When TaMnIrAl (F-43m) (at 300 K) is calculated with DFT (r2SCAN), the phonon thermal conductivity (κph) is 28 W m⁻¹ K⁻¹, the isotopically pure lattice thermal conductivity is 29 W m⁻¹ K⁻¹, the lattice thermal conductivity κL for 100 nm grains is 14 W m⁻¹ K⁻¹, the thermal diffusivity due to phonons is 11 mm²/s, the CV per unit volume is 2.67 MJ/(m³ K) and the heat-capacity-weighted anharmonic phonon linewidth as a percentage of frequency is 0.29. When Zn5Te4S (Imm2) (at 300 K) is calculated with r2SCAN+rVV10, the lattice thermal conductivity along the a axis is 10 W m⁻¹ K⁻¹, the κL along b is 7.9 W m⁻¹ K⁻¹ and the lattice thermal conductivity along [001] is 9.0 W m⁻¹ K⁻¹. When Li2PO2N (Cmc21, no. 36) (at 600 K) is calculated with DFT (r2SCAN), the 50% quantile of the κL-weighted phonon frequency distribution for a 100 nm grain size is 128 cm⁻¹ and the 90% quantile of the κL-weighted phonon frequency distribution for a 100 nm grain size is 409 cm⁻¹. We ran r2SCAN + SOC on WP2 (Cmc21, no. 36) (remark: The undoped crystal's own electrons and holes change the coefficient by 10 μV/K or more up to 10²¹ per cm³ at 300 K, up to 10²¹ at 600 K and up to 10²¹ at 900 K, and the second set's often at heavier doping and lower temperature too. Those values hang on the overlap, and on giving electrons and holes the same relaxation time. r2SCAN can close a real gap. HSE06 gives these bands no gap) and found that its thermoelectric power of the undoped crystal at 300 K with density-of-states scattering is 5 μV/K, its thermoelectric power of the undoped crystal at 600 K with density-of-states scattering is -8 μV/K and its thermoelectric power of the undoped crystal at 900 K with density-of-states scattering is -23 μV/K.